Simulation summary

MgZnSe2 [P-4m2], Ca on Mg's site, an ordered alloy by HSE06 => distance from the Ca atom to its nearest neighbour, Se (charge 0) 2.75 Å, displacement of the Ca atom from the lattice site (charge 0) 0.01 Å